First-principles data

Compound	Space group	System	Method	Result
K2GeI6O18	R-3	at T = 300 K	r2SCAN	cubic forces at classical thermal displacements percent of harmonic 16; four phonon percent of heat carrying phonons scattering 7; tunnelling percent of conductivity 23
half-Heusler MgNiBi	F-43m	-	r2SCAN	superconducting temperature at other mu star (0.10) 0.00 K; superconducting temperature at other mu star (0.16) 0.00 K
Cu2SiO3	Imm2	-	r2SCAN	refractive indices for light polarised (along a) 2.198; refractive indices for light polarised (along b) 2.041; refractive indices for light polarised (along c) 2.219
CuYS2	P2_12_12_1	electrons	HSE06+SOC	Seebeck coefficient at 900 K (doping 1e+18 per cm³) -609 μV/K; Seebeck coefficient at 900 K (doping 1e+19 per cm³) -413 μV/K; Seebeck coefficient at 900 K (doping 1e+20 per cm³) -233 μV/K; Seebeck coefficient at 900 K (doping 1e+21 per cm³) -120 μV/K